| compound | symmetry | case | theory | remark | result | measured |
|---|---|---|---|---|---|---|
| RhNiSi3Ge | P2/m | - | r²SCAN | - | density ρ 6.079 g/cm^3; average nearest-neighbour interatomic distance 2.374 Å; unit-cell edge length a 6.790 Å; cell parameter along the b axis 3.941 Å; unit cell dimension c 6.878 Å; ∠(a, c) of the conventional cell 109.1 ° | - |
| TaTiPtAl3 | P-6m2 | - | r²SCAN | - | density ρ 9.040 g/cm^3; average nearest-neighbour interatomic distance 2.633 Å | - |
| HgCu4S5 | I-4 | - | r²SCAN | - | density ρ 5.471 g/cm^3; average nearest-neighbour interatomic distance 2.267 Å; unit-cell edge length a 8.349 Å; unit cell dimension c 5.356 Å; average Cu-site bond length (4 nearest neighbors) 2.245 Å | - |
| PtSSe | I212121 | - | r²SCAN | - | density ρ 8.018 g/cm^3; average nearest-neighbour interatomic distance 2.328 Å; unit-cell edge length a 5.018 Å; cell parameter along the b axis 5.463 Å; unit cell dimension c 9.252 Å; average Pt-site bond length (4 nearest neighbors) 2.347 Å | - |
| LuZn4 | I4/mmm | - | r²SCAN | - | density ρ 8.767 g/cm^3; average nearest-neighbour interatomic distance 2.498 Å; unit-cell edge length a 6.090 Å; unit cell dimension c 4.458 Å; average Zn-site bond length (12 nearest neighbors) 2.904 Å | - |
| indium selenoiodide | P3m1 | - | HSE06+D3 | - | density ρ 5.588 g/cm^3; average nearest-neighbour interatomic distance 2.800 Å; unit-cell edge length a 4.037 Å; unit cell dimension c 6.752 Å; average I-site bond length (3 nearest neighbors) 3.083 Å | InSeI (tetragonal, I41/a): density = 4.69 g/cm³ (experimental density, not X-ray) |
| V5Se4 | I4/m | - | r²SCAN | - | density ρ 6.597 g/cm^3; average nearest-neighbour interatomic distance 2.485 Å; unit-cell edge length a 9.273 Å; unit cell dimension c 3.341 Å; V-site bond distance averaged over the first neighbor shell 2.643 Å | - |
| Gd2Pd6In | P-3m1 | - | GGA-PBEsol | - | density ρ 10.64 g/cm^3; average nearest-neighbour interatomic distance 2.671 Å; unit-cell edge length a 5.662 Å; unit cell dimension c 6.003 Å; average Gd-site bond length (15 nearest neighbors) 3.221 Å | - |
| barium disilicide | P4332 | +2.4% biaxial strain in the (001) plane | HSE | - | density ρ 4.129 g/cm^3; average nearest-neighbour interatomic distance 2.758 Å; smallest first-neighbour distance of barium 3.355 Å; ε_zz (z normal to the (001) plane) -1.788 % | unstrained BaSi2 (orthorhombic BaSi2 type, Pnma): density = 3.54 g/cm³ |
| AuInF5 | P4/n | - | r2SCAN+D3(BJ) | - | density ρ 6.463 g/cm^3; average nearest-neighbour interatomic distance 2.008 Å; unit-cell edge length a 7.133 Å; unit cell dimension c 4.108 Å; average In-site bond length (4 nearest neighbors) 1.993 Å | - |
| La2CoNiC | P4/mmm | - | r²SCAN | - | density ρ 6.833 g/cm^3; average nearest-neighbour interatomic distance 2.404 Å; unit-cell edge length a 5.265 Å; unit cell dimension c 3.572 Å; average Ni-site bond length (22 nearest neighbors) 3.660 Å | - |
| CdTeMoO6 | P21212 | - | r2SCAN+rVV10 | - | density ρ 5.764 g/cm^3; average nearest-neighbour interatomic distance 1.862 Å; unit-cell edge length a 5.261 Å; cell parameter along the b axis 5.262 Å; unit cell dimension c 8.991 Å; average Cd-site bond length (6 nearest neighbors) 2.371 Å | CdTeMoO6 (orthorhombic): density = 5.5 g/cm³ (directly measured density) |
| ordered Na0.5Li0.5NbS2 | P-3m1 | - | GGA-PBEsol | - | density ρ 4.354 g/cm^3; average nearest-neighbour interatomic distance 2.525 Å; unit-cell edge length a 3.352 Å; unit cell dimension c 13.48 Å; average S-site bond length (6 nearest neighbors) 2.570 Å | - |
| MgPt4Ag | F-43m | - | GGA-PBEsol | - | density ρ 14.99 g/cm^3; average nearest-neighbour interatomic distance 2.764 Å; unit-cell edge length a 7.394 Å; average Mg-site bond length (16 nearest neighbors) 3.100 Å | - |
| Cu7Pd2 | P-31m | - | r²SCAN | - | density ρ 9.788 g/cm^3; average nearest-neighbour interatomic distance 2.536 Å; unit-cell edge length a 4.529 Å; unit cell dimension c 6.280 Å; average Cu-site bond length (12 nearest neighbors) 2.592 Å | - |
| CaSc2SiO6 | Cc | - | HSE | - | density ρ 3.347 g/cm^3; average nearest-neighbour interatomic distance 1.861 Å; unit-cell edge length a 10.77 Å; cell parameter along the b axis 8.971 Å; unit cell dimension c 5.497 Å; ∠(a, c) of the conventional cell 108.3 ° | - |
| C4H6N4O3Se2 | P-1 | - | r2SCAN+D3(BJ) | - | density ρ 2.492 g/cm^3; average nearest-neighbour interatomic distance 1.259 Å; unit-cell edge length a 5.406 Å; cell parameter along the b axis 8.860 Å; unit cell dimension c 9.449 Å; Se-site bond distance averaged over the first neighbor shell 1.781 Å | - |
| strontium iron niobate | C2/m | - | GGA-PBEsol | not the ground state | density ρ 5.656 g/cm^3; average nearest-neighbour interatomic distance 2.089 Å; unit-cell edge length a 9.666 Å; cell parameter along the b axis 5.579 Å; unit cell dimension c 5.618 Å; ∠(a, c) of the conventional cell 125.5 ° | - |
| HfGeSi4N8 | Pm | - | r²SCAN | - | density ρ 4.815 g/cm^3; average nearest-neighbour interatomic distance 1.759 Å; unit-cell edge length a 7.886 Å; cell parameter along the b axis 3.010 Å; unit cell dimension c 7.932 Å; ∠(a, c) of the conventional cell 119.4 ° | - |
| Cu2SnTe3 | Cm | Cm order | r²SCAN | - | density ρ 6.041 g/cm^3; average nearest-neighbour interatomic distance 2.604 Å; unit-cell edge length a 7.485 Å; cell parameter along the b axis 12.98 Å; unit cell dimension c 7.527 Å; ∠(a, c) of the conventional cell 109.1 ° | Cu2SnTe3 (cubic, F-43m): density = 6.29 g/cm³ (X-ray density from lattice parameters) |
| Cu3SbTe4 | Pmm2 | Amm2 order | GGA-PBEsol | - | density ρ 6.259 g/cm^3; average nearest-neighbour interatomic distance 2.570 Å; unit-cell edge length a 4.231 Å; cell parameter along the b axis 8.635 Å; unit cell dimension c 5.976 Å | - |
| Sr2Y2O2S3 | C2/m | - | r²SCAN | - | density ρ 3.951 g/cm^3; average nearest-neighbour interatomic distance 2.381 Å; unit-cell edge length a 12.98 Å; cell parameter along the b axis 3.971 Å; unit cell dimension c 9.791 Å; ∠(a, c) of the conventional cell 126.7 ° | - |
| EuNi4Sb2 | I4/mcm | - | GGA-PBEsol | - | density ρ 9.289 g/cm^3; average nearest-neighbour interatomic distance 2.580 Å; unit-cell edge length a 7.690 Å; unit cell dimension c 7.622 Å; shortest Ni–X distance (X any atom) 2.493 Å | - |
| PtAgIr6 | P4/mmm | - | r²SCAN | - | density ρ 20.64 g/cm^3; average nearest-neighbour interatomic distance 2.725 Å; unit-cell edge length a 3.891 Å; unit cell dimension c 7.738 Å; average Ir-site bond length (12 nearest neighbors) 2.746 Å | - |
| SrCd2YTe4 | Cmmm | - | r²SCAN | - | density ρ 5.939 g/cm^3; average nearest-neighbour interatomic distance 3.120 Å | - |
| CdHfF6 | P4/mmm | P4/mmm order with 33% unlike pairs | r²SCAN | - | density ρ 4.312 g/cm^3; average nearest-neighbour interatomic distance 2.023 Å | - |
| TiPt3 | Pmmn | - | r²SCAN | - | density ρ 17.35 g/cm^3; average nearest-neighbour interatomic distance 2.739 Å; unit-cell edge length a 4.449 Å; cell parameter along the b axis 5.574 Å; unit cell dimension c 4.889 Å; average Pt-site bond length (12 nearest neighbors) 2.778 Å | - |
| CaNi2Al | P4/mmm | - | r²SCAN | - | density ρ 5.039 g/cm^3; average nearest-neighbour interatomic distance 2.608 Å; unit-cell edge length a 3.025 Å; unit cell dimension c 6.641 Å; average Ca-site bond length (14 nearest neighbors) 3.030 Å | - |
| sulfur dioxide | P42/mnm | - | r2SCAN+D3(BJ) | - | density ρ 3.487 g/cm^3; average nearest-neighbour interatomic distance 1.935 Å; unit-cell edge length a 4.611 Å; unit cell dimension c 2.870 Å; shortest S–X distance (X any atom) 1.935 Å | SO2 (phase not stated): density = 1.9 g/cm³ |
| RbAsH4 | C2 | - | GGA-PBEsol | - | density ρ 2.653 g/cm^3; average nearest-neighbour interatomic distance 1.849 Å; unit-cell edge length a 7.524 Å; cell parameter along the b axis 4.669 Å; unit cell dimension c 6.224 Å; ∠(a, c) of the conventional cell 109.7 ° | - |
| Ta3Co2 | I4/mmm | - | r²SCAN | - | density ρ 14.69 g/cm^3; average nearest-neighbour interatomic distance 2.592 Å; unit-cell edge length a 3.116 Å; unit cell dimension c 15.39 Å; average Co-site bond length (14 nearest neighbors) 2.777 Å | - |
| C6H2B2Cl2S4 | P-1 | - | r2SCAN+D3(BJ) | - | density ρ 1.724 g/cm^3; average nearest-neighbour interatomic distance 1.492 Å; unit-cell edge length a 5.145 Å; cell parameter along the b axis 7.169 Å; unit cell dimension c 8.381 Å; average S-site bond length (2 nearest neighbors) 1.771 Å | - |